harmonic transition-state theory on rev-vdW-DF2 predicts that the elementary step CCCCHO* + * → CCCCO* + H* on Ru(10-11) (remark: this method missed its lab check on barriers) has a decadic logarithm of the forward rate coefficient in s⁻¹ at 200 °C of 6.3, a decadic logarithm of the forward rate coefficient in s⁻¹ at 300 °C of 7.5, a decadic logarithm of the forward rate coefficient in s⁻¹ at 400 °C of 8.4 and a log₁₀(k_−1/s⁻¹), reverse step, per site with θ = 1 for each reacting adsorbate, T = 300 °C of 6.9.

harmonic transition-state theory on r2SCAN+rVV10//rev-vdW-DF2 predicts that *CH₃C(O)CHO + *O → *CH₃C(O)CO + *OH on Cu(111) (remark: the same calculation in rev-vdW-DF2 missed its lab check on barriers) has a base-10 logarithm of the per-site forward rate constant in s⁻¹ at 200 °C and unit coverages of 1.4, a base-10 logarithm of the per-site forward rate constant in s⁻¹ at 300 °C and unit coverages of 3.6, a base-10 logarithm of the per-site forward rate constant in s⁻¹ at 400 °C and unit coverages of 5.2 and a log₁₀(k_−1/s⁻¹), reverse step, per site with θ = 1 for each reacting adsorbate, T = 300 °C of 2.8.

harmonic transition-state theory on RPBE//rev-vdW-DF2 predicts that the reaction AlH(Cp)* → Al(Cp)* + H* on Al-terminated Al3Ti(110) has a decadic logarithm of the forward rate coefficient in s⁻¹ at 200 °C of 10.6, a decadic logarithm of the forward rate coefficient in s⁻¹ at 300 °C of 11.1, a decadic logarithm of the forward rate coefficient in s⁻¹ at 400 °C of 11.5 and a log₁₀(k_−1/s⁻¹), reverse step, per site with θ = 1 for each reacting adsorbate, T = 300 °C of 10.6.

harmonic transition-state theory on r2SCAN+rVV10//rev-vdW-DF2 gives the reaction Ni(iPr-dad)2* → Ni(CH3CH(CH3)NCHCHNC(CH3)CH3)(iPr-dad)* + H* on Ni/Si-terminated NiSi(111) precovered with 13.0 Si per nm² (1.54 nm² cell, iPr-dad: 1,4-diisopropyl-1,4-diazabutadiene) (remark: the same calculation in rev-vdW-DF2 missed its lab check on clean surfaces' barriers; the search may have missed a lower arrangement of the layer) a decadic logarithm of the forward rate coefficient in s⁻¹ at 200 °C of 11.6, a decadic logarithm of the forward rate coefficient in s⁻¹ at 300 °C of 11.6, a decadic logarithm of the forward rate coefficient in s⁻¹ at 400 °C of 11.6 and a log10 of the reaction probability per gas-surface collision at 300 °C of 0.0.

harmonic transition-state theory on optB88-vdW//rev-vdW-DF2 gives the reaction RhH(PF3)4* → RhH(PF3)3* + PF3* on Si-terminated MnP-type RhSi(011) (axes b < a < c) precovered with 5.1 I per nm² (slab area 1.58 × 10⁻¹⁴ cm² per cell) (remark: the same calculation in rev-vdW-DF2 missed its lab check on clean surfaces' barriers; the layer rearranges into a higher form than its reference, and a lower one may exist; the search may have missed a lower arrangement of the layer; may be too fast, as any rise to the separated fragments isn't counted) a decadic logarithm of the forward rate coefficient in s⁻¹ at 200 °C of 3.4, a decadic logarithm of the forward rate coefficient in s⁻¹ at 300 °C of 5.0, a decadic logarithm of the forward rate coefficient in s⁻¹ at 400 °C of 6.1 and a log10 of the reactive sticking coefficient at 300 °C, neglecting site blocking by the layer of -7.7.

harmonic transition-state theory on r2SCAN+rVV10//rev-vdW-DF2 gives the reaction Cu(hfac)(vtms)* → Cu(CF3C(O)CC(CF3)O)(vtms)* + H* on Al-terminated θ-CuAl2(001) precovered with 5.5 CH3 per nm² (1.83 nm² cell, hfac: hexafluoroacetylacetonate, vtms: vinyltrimethylsilane, SiC5H12) (remark: the same calculation in rev-vdW-DF2 missed its lab check on clean surfaces' barriers; the surface itself rearranges; the layer rearranges into a higher form than its reference, and a lower one may exist; it may split as it lands; may be too fast, as any rise to the separated fragments isn't counted) a decadic logarithm of the forward rate coefficient in s⁻¹ at 200 °C of -5.4, a decadic logarithm of the forward rate coefficient in s⁻¹ at 300 °C of -2.1 and a decadic logarithm of the forward rate coefficient in s⁻¹ at 400 °C of 0.3.

harmonic transition-state theory on rev-vdW-DF2 gives the reaction Ni(acac)2* → Ni(CH3C(O)CC(CH3)O)(acac)* + H* on Al/Ni-terminated NiAl(110) precovered with 1.2 acac per nm² (1.64 nm² cell, acac: acetylacetonate) (remark: this method missed its lab check on clean surfaces' barriers; may be too fast, as any rise to the separated fragments isn't counted) a decadic logarithm of the forward rate coefficient in s⁻¹ at 200 °C of -4.5, a decadic logarithm of the forward rate coefficient in s⁻¹ at 300 °C of -1.8 and a decadic logarithm of the forward rate coefficient in s⁻¹ at 400 °C of 0.1.

harmonic transition-state theory on rev-vdW-DF2 predicts that the dissociation of adsorbed SiHF₃ into adsorbed SiHF₂ and adsorbed F on the Ru/Si-terminated (110) surface of CsCl-type RuSi (remark: this method missed its lab check on barriers; a pose with a barely broken bond is lower; the barrier may be too low, as DFT didn't follow the whole path; it probably has a faster way to split; DFT didn't follow the whole path) has a decadic logarithm of the forward rate coefficient in s⁻¹ at 200 °C of 1.6, a decadic logarithm of the forward rate coefficient in s⁻¹ at 300 °C of 3.3 and a decadic logarithm of the forward rate coefficient in s⁻¹ at 400 °C of 4.5.

harmonic transition-state theory on r2SCAN+rVV10//rev-vdW-DF2 gives the decomposition of adsorbed CH₃C to adsorbed CH₂C and adsorbed H on the silicon-terminated (10-11) face of hexagonal MoSi₂ (remark: the same calculation in rev-vdW-DF2 missed its lab check on barriers) a decadic logarithm of the forward rate coefficient in s⁻¹ at 200 °C of 9.0, a decadic logarithm of the forward rate coefficient in s⁻¹ at 300 °C of 9.6, a decadic logarithm of the forward rate coefficient in s⁻¹ at 400 °C of 10.0 and a log₁₀(k_−1/s⁻¹), reverse step, per site with θ = 1 for each reacting adsorbate, T = 300 °C of 7.9.

harmonic transition-state theory on optB88-vdW//rev-vdW-DF2 predicts that CH₃Cl* -> CH₃* + Cl* on γ-TiAl(110) with Al termination (remark: the same calculation in rev-vdW-DF2 missed its lab check on barriers; the program warned about an electronic state) has a decadic logarithm of the forward rate coefficient in s⁻¹ at 200 °C of 5.0, a decadic logarithm of the forward rate coefficient in s⁻¹ at 300 °C of 6.3, a decadic logarithm of the forward rate coefficient in s⁻¹ at 400 °C of 7.2, a log₁₀(k_−1/s⁻¹), reverse step, per site with θ = 1 for each reacting adsorbate, T = 300 °C of -5.7 and a log10 of the reaction probability per gas-surface collision at 300 °C of -5.2.

harmonic transition-state theory on rev-vdW-DF2 predicts that the decomposition of a surface-bound C6 chain to 2 CCC adsorbates on silicon-terminated Mo₃Si(110) (chain-C6: a chain of bare carbon atoms) (remark: this method missed its lab check on barriers; a much lower path may exist) has a decadic logarithm of the forward rate coefficient in s⁻¹ at 200 °C of -8.5, a decadic logarithm of the forward rate coefficient in s⁻¹ at 300 °C of -4.5, a decadic logarithm of the forward rate coefficient in s⁻¹ at 400 °C of -1.7 and a log₁₀(k_−1/s⁻¹), reverse step, per site with θ = 1 for each reacting adsorbate, T = 300 °C of 2.1.

harmonic transition-state theory on optB88-vdW//rev-vdW-DF2 gives SiH₃SiH₂* → SiH₃* + SiH₂* on Si-terminated tetragonal WSi₂(112) (remark: the same calculation in rev-vdW-DF2 missed its lab check on barriers; no saddle, as the path falls straight to the products) a decadic logarithm of the forward rate coefficient in s⁻¹ at 200 °C of 6.6, a decadic logarithm of the forward rate coefficient in s⁻¹ at 300 °C of 7.5, a decadic logarithm of the forward rate coefficient in s⁻¹ at 400 °C of 8.2 and a log₁₀(k_−1/s⁻¹), reverse step, per site with θ = 1 for each reacting adsorbate, T = 300 °C of 3.6.